DFT results

formula	symmetry	method	conduction-band effective mass [m0]
K2InGaS4	Pc	GGA-PBEsol	0.34
Sr2Na4SeS3	Cm	GGA-PBEsol	0.26